AbC AbC-stacked PtSSe/ZrS2 heterobilayer with PtSSe on top, ordered Se-Pt-S from the bottom, sites lettered from the bottom, anions in capitals, strained to a common lattice; rev-vdW-DF2 (remark: not checked against measurements); electrostatic potential jump from the vacuum below to the vacuum above: -640.3 mV; frequency of the shearing vibration between rigid layers: 21.2 cm-1; interlayer breathing mode frequency in the rigid-layer approximation: 34.6 cm-1
parallel bilayer of H-WTe2 on HfS2 midway between AbC AbA and AbC BcB stacking, sites lettered from the bottom, anions in capitals, strained to a common lattice; HSE06-D3(BJ) on r²SCAN+rVV10 geometries (remark: not checked against measurements; rough, as the gap is nearly or fully closed); electrostatic potential jump from the vacuum below to the vacuum above: 76.1 mV
bilayer of GaSe-type GaInSe2 (Se-Ga-In-Se from the bottom) on ZrSe2 in AbC CbbC stacking, sites lettered from the bottom, anions in capitals, strained to a common lattice; optB86b-vdW (remark: not checked against measurements); electrostatic potential jump from the vacuum below to the vacuum above: -87.7 mV
HfSSe/ZrS2 heterobilayer (HfSSe on top, ordered S-Hf-Se from the bottom) at the midpoint between the AbC AcB and AbC BaC stackings, sites lettered from the bottom, anions in capitals, strained to a common lattice; optB86b-vdW (remark: not checked against measurements); electrostatic potential jump from the vacuum below to the vacuum above: 22.7 mV
bilayer of H-WSTe (S-W-Te from the bottom) in AbA BcB stacking, sites lettered from the bottom, anions in capitals; rev-vdW-DF2 (remark: not checked against measurements; rough, as the gap is nearly or fully closed); electrostatic potential jump from the vacuum below to the vacuum above: 2527.2 mV; frequency of the shearing vibration between rigid layers: 17.0 cm-1; interlayer breathing mode frequency in the rigid-layer approximation: 26.2 cm-1
anti-aligned MgBr2-on-SnSe2 bilayer in the AbC BaC registry, sites lettered from the bottom, anions in capitals, strained to a common lattice; HSE06-D3(BJ) on r²SCAN+rVV10 geometries (remark: not checked against measurements); electrostatic potential jump from the vacuum below to the vacuum above: 94.8 mV
a bilayer of GaSe-type GaInTe2 (Te-Ga-In-Te from the bottom) in AbbA AbbA stacking, sites lettered from the bottom, anions in capitals; HSE06-D3(BJ) on r²SCAN+rVV10 geometries (remark: not checked against measurements); electrostatic potential jump from the vacuum below to the vacuum above: -201.1 mV
bilayer with ZrSe2 below and SnSSe above, AbC BaC stacking, SnSSe layered Se-Sn-S from the bottom, sites lettered from the bottom, anions in capitals, strained to a common lattice; optB86b-vdW (remark: not checked against measurements); electrostatic potential jump from the vacuum below to the vacuum above: -381.8 mV; frequency of the shearing vibration between rigid layers: 12.0 cm-1; interlayer breathing mode frequency in the rigid-layer approximation: 30.4 cm-1
a bilayer of boron phosphide on MoSSe (S-Mo-Se from the bottom) in AbA Ba stacking, sites lettered from the bottom, anions in capitals, strained to a common lattice; optB86b-vdW (remark: not checked against measurements); electrostatic potential jump from the vacuum below to the vacuum above: 854.3 mV; frequency of the shearing vibration between rigid layers: 13.0 cm-1; interlayer breathing mode frequency in the rigid-layer approximation: 53.3 cm-1
bilayer of GaSe-type GaInS2 (S-In-Ga-S from the bottom) on SnSe2 in AbC BaaB stacking, sites lettered from the bottom, anions in capitals, strained to a common lattice; rev-vdW-DF2 (remark: not checked against measurements); electrostatic potential jump from the vacuum below to the vacuum above: 229.2 mV; frequency of the shearing vibration between rigid layers: 14.1 cm-1; interlayer breathing mode frequency in the rigid-layer approximation: 26.2 cm-1
AbBcA BaCcB-stacked bilayer In2S3 (α-In2Se3 structure) with the tetrahedral sides facing outward, at -4% biaxial strain, sites lettered from the bottom, anions in capitals; HSE06-D3(BJ) on r²SCAN+rVV10 geometries (remark: not checked against measurements; a layer's own planes slip at some shifts, so it may keep its form only by symmetry); electrostatic potential jump from the vacuum below to the vacuum above: 0.5 mV
vertically stacked bilayer of SnSSe over SnS2 (SnSSe ordered Se-Sn-S from below) at the midway point between AbC AbC and AbC BcA stacking, sites lettered from the bottom, anions in capitals, strained to a common lattice; optB86b-vdW (remark: not checked against measurements); electrostatic potential jump from the vacuum below to the vacuum above: -264.7 mV